First-principles data

## cerium dicarbide, (110)-oriented film, about 10 Å thick
DFT (PBEsol) results
a-axis lattice constant: 5.241 angstrom
b-axis length: 6.252 angstrom
average distance from each atom to its closest neighbor: 1.700 angstrom
vertical distance between the top and bottom atoms: 7.930 angstrom

## RhSbS3, point defect Ni(Rh) in a sheet, 1 in 8
HISS results
remark: doubtful
total magnetization of the cell: 3 μB